| compound | space group | system | functional | average volume per atom [Å³/atom] |
|---|---|---|---|---|
| Ge₂SnSiO₈ | Pm, monoclinic | (001) biaxial strain, ε = -0.5% | rigid-ion Morse (force field) | 9.7 |